Computed values

Q: What does r2SCAN meta-GGA give for TlLa2ScO6 (P21/c)?
A: The m<sub>h</sub>* (∥ b) is 1.1 m0, the hole band mass in a direction inclined at 3° to [100] is 1.2 m0 and the valence-band hole effective mass at an angle of 3° to the reciprocal axis c* is 1.9 m0.

Task: estimate the r2SCAN+U result for FeScIrO<sub>6</sub> (P-31c, trigonal).
Answer: m<sub>h</sub> (∥ ab) 2.7 m0 and m<sub>h</sub>* along c 2.6 m0

Q: What does r2SCAN+rVV10 give for Gd<sub>2</sub>SiI<sub>2</sub> (P-3m1, trigonal)?
A: The m<sub>h</sub> (∥ ab) is 0.88 m0 and the m<sub>h</sub>* along c is 13 m0.

Q: What does r2SCAN meta-GGA give for Sc<sub>4</sub>Ti<sub>3</sub>O<sub>12</sub> (P-1, triclinic)?
A: The effective hole mass along a direction tilted 18° from the normal to the b–c plane is 2.8 m0, the hole eff. mass (6° from [01−1]) is 6.8 m0 and the hole eff. mass (30° from [1−1−1]) is 9.9 m0.

Task: estimate the r2SCAN+rVV10 result for monoclinic rubidium potassium sodium bromide (RbK3Na2Br6) (No. 12).
Answer: hole eff. mass (10° from [101]) 3.7 m0, m<sub>h</sub>* (∥ b) 3.8 m0 and hole effective mass at 23 degrees from the crystallographic c direction 3.9 m0

Q: What does r2SCAN+rVV10 give for KGaBiH (P3m1, trigonal)?
A: The m<sub>h</sub> (∥ ab) is 0.23 m0 and the m<sub>h</sub>* along c is 5.3 m0.

Q: What does r2SCAN+rVV10 give for CaI2·2H2O (C2/m)?
A: The hole band mass in a direction inclined at 17° to [100] is 0.50 m0, the valence-band hole effective mass at an angle of 17° to the reciprocal axis c* is 1.4 m0 and the m<sub>h</sub>* (∥ b) is 17 m0.

Task: estimate the r2SCAN+rVV10 result for Cs<sub>2</sub>ZnSe<sub>2</sub> (Ibam, orthorhombic).
Answer: m<sub>h</sub>* along c 1.4 m0, m*<sub>h</sub>,a 1.6 m0 and m<sub>h</sub>* (∥ b) 18 m0

Q: What does r2SCAN+U give for Ba<sub>2</sub>Ni(BO<sub>3</sub>)<sub>2</sub> (R-3m, rhombohedral)?
A: The m<sub>h</sub> (∥ ab) is 1.4 m0 and the m<sub>h</sub>* along c is 7.8 m0.

Task: estimate the r2SCAN+rVV10 result for C16H11N2OP (P-1).
Answer: hole eff. mass (2° from [1−10]) 2.4 m0 and hole eff. mass (17° from [110]) 27 m0

Q: What does r2SCAN+rVV10 give for C<sub>14</sub>H<sub>6</sub>Ag<sub>2</sub>N<sub>2</sub>O<sub>10</sub>U (P-1, triclinic)?
A: The hole eff. mass (2° from [1−10]) is 8.0 m0.

Q: What does r2SCAN+rVV10 give for C<sub>4</sub>H<sub>4</sub>ClCuN<sub>2</sub>S (P-1, triclinic)?
A: The effective hole mass along a direction 10 degrees from the crystallographic b axis is 17 m0 and the effective hole mass along a direction tilted 18° from the normal to the b–c plane is 29 m0.

Q: What does r2SCAN meta-GGA give for Ca<sub>2</sub>GdBiO<sub>6</sub> (R3, rhombohedral)?
A: The m<sub>h</sub> (∥ ab) is 5.0 m0 and the m<sub>h</sub>* along c is 5.9 m0.

Q: What does r2SCAN+rVV10 give for Ba4SrBr10 (I4/m)?
A: The m<sub>h</sub> (∥ ab) is 1.0 m0 and the m<sub>h</sub>* along c is 1.0 m0.

Q: What does r2SCAN+rVV10 give for NaSmCl<sub>4</sub> (P-1, triclinic)?
A: The hole eff. mass (14° from [1−11]) is 2.2 m0, the hole eff. mass (18° from [10−1]) is 6.2 m0 and the effective hole mass along a direction 21 degrees from the crystallographic b axis is 26 m0.

Q: What does r2SCAN meta-GGA give for PbPdF5 (C2/c)?
A: The m<sub>h</sub>* along c is 0.30 m0 and the hole effective mass perpendicular to the bc plane is 48 m0.